Simulation summary

formula & functional & remark & result \\
\hline
CH$_2$C(C)CH(ads) → CH$_2$CC(ads) + CH(ads) on Ru(0001) & rev-vdW-DF2 & this method missed its lab check & activation barrier from the adsorbed reactant 0.80 eV \\
reaction Al(CH$_3$)$_2$ClF* → Al(CH$_3$)ClF* + CH$_3$* on Al-terminated γ-TiAl(110) & rev-vdW-DF2 & this method missed its lab check & activation barrier from the adsorbed reactant 0.81 eV \\
bond-breaking step that turns adsorbed CCCHCHCC into adsorbed CCCHCCC plus hydrogen adatom on Al/Ir-terminated IrAl(110) & RPBE//rev-vdW-DF2 & a much lower path may exist & activation barrier from the adsorbed reactant 2.20 eV \\
*CH$_2$CHCHCH$_2$ → *CH$_2$CHCCH$_2$ + *H over Mo(110) & rev-vdW-DF2 & this method missed its lab check & activation barrier from the adsorbed reactant 0.35 eV; energy of the transition state relative to the gas-phase reactant -2.55 eV \\